DFT results

compound & case & functional & remark & core-level Si 2p3/2 binding-energy shift relative to Si bonded to H and 3 N in gaseous SiH(NMe2)3 [eV] \\
\hline
α-cristobalite SiO2(101) with 4.9 single silanols per nm² & Si atom (in C4H13N2OSi; bonded to O and 2 N, and to O of the surface) of the adsorbed product of the step O-SiH(NMe2)2* + H2O2 → O-Si(NMe2)2(OH)* + H2O (earlier: SiH(NMe2)3 binds at O-H and loses NMe2 as HNMe2), coverage 0.61 per nm² & PBEsol ΔSCF on r2SCAN+rVV10 geometries & not checked against measurements; the product may have lower forms & 1.52 \\